{"formula": "Pt2ZnGe2", "sg": "P-3m1", "case": "(0001) surface, 10.3 Å film", "xc": "HISS", "DOS near EF (about ±0.2 eV) [states/eV per atom]": 0.173}
{"formula": "Au3Sn2", "sg": "Fdd2", "case": "(010) surface, 10.4 Å film", "xc": "DFT-LDA", "DOS near EF (about ±0.2 eV) [states/eV per atom]": 0.369}
{"formula": "Rh2Zn(001) surface", "sg": "I4/mmm, No. 139", "case": "thickness t = 21.9 Å", "xc": "vdW-DF3-opt2", "DOS near EF (about ±0.2 eV) [states/eV per atom]": 1.505}
{"formula": "Ni2Cu13(010) surface", "sg": "P-1, No. 2", "case": "thickness t = 10.7 Å", "xc": "HSE06 hybrid DFT", "DOS near EF (about ±0.2 eV) [states/eV per atom]": 0.267}
{"formula": "LaNi2BiSb", "sg": "P4/nmm, No. 129", "xc": "MS-PBEl", "DOS near EF (about ±0.2 eV) [states/eV per atom]": 0.479}
{"formula": "Pd3Au4(010) surface", "sg": "Immm, No. 71", "case": "thickness t = 7.9 Å", "xc": "r2SCAN meta-GGA", "DOS near EF (about ±0.2 eV) [states/eV per atom]": 0.584}
{"formula": "Au2Ag7(10-10) surface", "sg": "P-62m, No. 189", "case": "thickness t = 13.7 Å", "xc": "HSE12s", "DOS near EF (about ±0.2 eV) [states/eV per atom]": 0.263}
{"formula": "Rh4PdGa5(101) surface", "sg": "P4/mmm, No. 123", "case": "thickness t = 11.6 Å", "xc": "r2SCAN meta-GGA", "DOS near EF (about ±0.2 eV) [states/eV per atom]": 0.454}
{"formula": "MgNbCo2", "sg": "Fm-3m, No. 225", "xc": "HSE06 hybrid DFT", "DOS near EF (about ±0.2 eV) [states/eV per atom]": 0.589, "spin polarisation of the electronic states near the Fermi level [%]": -7.01, "largest atomic spin magnetic moment [μ_B]": 1.673}
{"formula": "YIrZn(100) surface", "sg": "Cmcm, No. 63", "case": "thickness t = 6.2 Å", "xc": "r2SCAN+SOC", "DOS near EF (about ±0.2 eV) [states/eV per atom]": 0.459}
{"formula": "Co2Pt4Ni3", "sg": "C2/m, No. 12", "xc": "HISS", "DOS near EF (about ±0.2 eV) [states/eV per atom]": 0.274, "spin polarisation of the electronic states near the Fermi level [%]": -15.50, "largest atomic spin magnetic moment [μ_B]": 2.387}
{"formula": "CaYTeSe(11-20) surface", "sg": "R3m, No. 160", "case": "thickness t = 8.4 Å", "xc": "DFT (PBEsol)", "DOS near EF (about ±0.2 eV) [states/eV per atom]": 0.543}
{"formula": "ScNi2Zn(110) surface", "sg": "P4/mmm, No. 123", "case": "thickness t = 6.6 Å", "xc": "r2SCAN meta-GGA", "remark": "doubtful", "DOS near EF (about ±0.2 eV) [states/eV per atom]": 0.409}
{"formula": "Nb6Mn5Ru", "sg": "Immm", "case": "(001) surface, 6.5 Å film", "xc": "HSE06 hybrid DFT", "DOS near EF (about ±0.2 eV) [states/eV per atom]": 0.608, "spin polarisation of the electronic states near the Fermi level [%]": -19.52, "largest atomic spin magnetic moment [μ_B]": 3.622}
{"formula": "Zr3TaSe8", "sg": "R-3m, No. 166", "case": "2D sheet, 2-layer slab", "xc": "r2SCAN+D3(BJ)", "DOS near EF (about ±0.2 eV) [states/eV per atom]": 0.358}
{"formula": "SrAgZn2In(010) surface", "sg": "Imm2, No. 44", "case": "thickness t = 8.7 Å", "xc": "DFT (PBEsol)", "DOS near EF (about ±0.2 eV) [states/eV per atom]": 0.562}
{"formula": "YCo2Si2(100) surface", "sg": "I4/mmm, No. 139", "case": "thickness t = 5.7 Å", "xc": "vdW-DF3-opt2", "DOS near EF (about ±0.2 eV) [states/eV per atom]": 0.894}
{"formula": "Zr6Ga2Al", "sg": "P-62m", "case": "(10-10) surface, 6.5 Å film", "xc": "r2SCAN meta-GGA", "DOS near EF (about ±0.2 eV) [states/eV per atom]": 1.751}
{"formula": "HfNb2C3(10-10) surface", "sg": "P-3m1, No. 164", "case": "thickness t = 11.0 Å", "xc": "MS-PBEl", "DOS near EF (about ±0.2 eV) [states/eV per atom]": 0.257}
{"formula": "Hf4O", "case": "(010)-oriented film, ca. 14 Å thick", "xc": "HSE06 hybrid DFT", "DOS near EF (about ±0.2 eV) [states/eV per atom]": 0.531}
{"formula": "In2AlN2As", "sg": "Imm2", "xc": "r2SCAN meta-GGA", "DOS near EF (about ±0.2 eV) [states/eV per atom]": 0.032}
{"formula": "Ba5Mg4Ga", "sg": "P4/mmm, No. 123", "xc": "r2SCAN+SOC", "remark": "doubtful", "DOS near EF (about ±0.2 eV) [states/eV per atom]": 0.749}
{"formula": "VAu3", "sg": "P4/nmm, No. 129", "xc": "r2SCAN meta-GGA", "DOS near EF (about ±0.2 eV) [states/eV per atom]": 0.660}
{"formula": "SrRh2Bi2", "sg": "P21/m, No. 11", "xc": "DFT (PBEsol)", "DOS near EF (about ±0.2 eV) [states/eV per atom]": 0.623}